With PET-OMat-S (machine-learned potential), we obtain for YMnSb2 (yttrium manganese antimonide) (P4/nmm, no. 129) (remark: without LO-TO splitting) a highest optical phonon frequency at Γ of 181 cm-1.

With PBEsol+DMFT, we obtain for PdInSn intermetallic (R3m, no. 160) (at the lattice parameters of AgInSn) a highest long-lived on-site d-electron moment in the paramagnetic (PM) phase of 0.000 μB, a maximum instantaneous local moment of a d shell of 0.657 μB and a quasiparticle mass renormalization of 1.006.